Formula; Symmetry; Case; Functional; Result
hafnium titanium niobium germanide HfTiNb2Ge2; I4mm; -; PET-MAD-S 1.6 (machine-learned potential); "elastic modulus C44 60.29 GPa; Voigt-Reuss-Hill Poisson ratio ν_VRH 0.376"
BaPt2Ga2 intermetallic; I4/mmm; -; SevenNet-0 (machine-learned potential); "VRH shear modulus G 18.08 GPa; E_Hill 50.81 GPa; elastic modulus C11 108.8 GPa; elastic modulus C12 65.40 GPa; elastic modulus C13 88.08 GPa; elastic modulus C33 124.8 GPa"
hafnium platinum silicide HfPtSi; F-43m; under uniaxial strain of -1% in the [001] direction; DFT-PBEsol; "energy relative to the unstrained structure 0.943 meV atom⁻¹; uniaxial stress (+ tensile, − compressive) -1.484 GPa"
C49 HfGe2; -; -1.5% biaxial strain parallel to (010); MACE-MPA-0 (machine-learned potential); "energy relative to the unstrained structure 6.747 meV atom⁻¹; average of the two in-plane principal stresses (tension taken as positive) -4.148 GPa"